With LDA, we obtain for tetragonal CoMnPd2 (I4/mmm) an orbital magnetic moment of the most magnetic element of 0.021 Bohr magnetons.